diffusion of the Ni self-interstitial along the Σ5 (310)[001] symmetric tilt grain boundary in fluorite NiSi2 by DFT-r2SCAN (remark: not checked against measurements; the defect's lowest form includes an antisite, and might come apart) => segregation energy referenced to the identical defect in bulk NiSi$_2$ (negative values favor segregation) -1.74 eV
TiO$_2$ (anatase, 8 f.u. cell, 2 Hf in place of Ti), one quasirandom arrangement, vanishing stress tensor, sp. gr. C2/m by r²SCAN+rVV10 (remark: not checked against measurements; functionals give different space groups) => average distance from Ti to its bonded neighbors 1.952 angstrom, min. Ti bond length 1.896 angstrom, effective CN of Ti atoms 5.9, max. Ti displacement from ideal site 0.07 angstrom, average distance from Hf to its bonded neighbors 2.053 angstrom, min. Hf bond length 2.028 angstrom
monoclinic hafnia, Sn-for-Hf substitution ($\mathrm{Sn_{Hf}}$), q = -2, defect density 1×10²⁰ cm⁻³, without phonon-carrier scattering, orientational average by HSE06 (partly with r²SCAN force constants) + T-matrix and Boltzmann transport (remark: the same calculation in r2SCAN missed its lab check on dopants that give free carriers; the defect's scattering is probably a little low; the host's anharmonic force constants fit less well than usual) => lattice thermal conductivity at room temperature with defect scattering from force-constant changes only 10.4 W/mK
H-containing amorphous SiOCN (11 at.% H, simulated as Si$_{40}$O$_{40}$N$_{18}$C$_{10}$H$_{14}$), reaction Si-N + H2O → Si-OH + H-N of one molecule with one Si-N bond, one bond picked for low TS energy, r = 1.68 Å, attacked Si coordination: 3 O + 1 N, leaving N coordination: 1 H + 2 Si (118°, 125° to the bond) by rev-vdW-DF2 on r²SCAN+rVV10 geometries (remark: barely checked against measurements; the glass is a bond-switching model; probably about 0.2 eV too low, to judge by coupled cluster on molecules; the attacked bond doesn't fully break) => E(TS) − E(free molecule) − E(empty glass) 0.21 eV, transition-state energy above the molecule's lowest state beside the bond 0.79 eV
third transition state in the aqueous cleavage of the Ga-O bond of Ga(OH)2(H2O)-OIn(OH)2(H2O) (a cluster model of an oxide of In, Ga, Zn or Sn, such as IGZO or ITO) by HF with H3O⁺, 3 further explicit waters, etchant at 1 mol/L, its parts already together, a path on which the metal first binds the new group; at this point: Ga-O breaks and H transfer by ωB97M-V/SMD//B3LYP-D4 => WBI of the Ga–O bond to the leaving group 0.20, IAO charge on the central Ga atom 1.39 e, q$_{IAO}$(leaving O) -0.69 e
H loss from cyclo[C(CH$_2$CH$_3$)(O)CHCCHCH]* to the surface, giving cyclo[C(CH$_2$CH$_3$)(O)CCCHCH]* + H*, on Rh(211) by r²SCAN+rVV10//rev-vdW-DF2 (remark: the same calculation in rev-vdW-DF2 missed its lab check; the slab's lower magnetic state isn't used) => forward barrier E$_a$,fwd, referenced to the adsorbed reactant 0.54 eV
Sc-doped tetragonal (P42/nmc) Hf$_{0.5}$Zr$_{0.5}$O$_2$ with Sc on 6.25% of cation sites and compensating vacancies on 1.56% of O sites, in-plane lattice fixed to the polar phase's (001) plane at -3% biaxial strain, most stable orientation of this phase, one Hf$_{15}$Zr$_{15}$Sc$_2$O$_{63}$ special quasirandom structure by HSE06 on r²SCAN+rVV10 geometries (remark: the same calculation in r2SCAN+rVV10 missed its lab check) => energy relative to the polar o-phase (Pca2_1) film -3.1 meV per formula unit
potassium–technetium neutral-atom pair in isolation, pair energy minus the sum of the isolated-atom energies, lowest state found by scalar-relativistic ωB97M-V (remark: not checked against measurements) => interatomic potential at 0.25 Å 8686.2 eV, interatomic potential at 0.3 Å 5761.0 eV, interatomic potential at 0.35 Å 3985.0 eV, interatomic potential at 0.4 Å 2759.9 eV, interatomic potential at 0.45 Å 1977.0 eV, interatomic potential at 0.5 Å 1458.3 eV